Calculated properties

lead uranate (space group R-3m, rhombohedral) was studied in r2SCAN, where its density ρ equals 10.01 g/cm³, its energy relative to competing phases equals 17 meV/atom and its cohesive energy equals 5.93 eV/atom.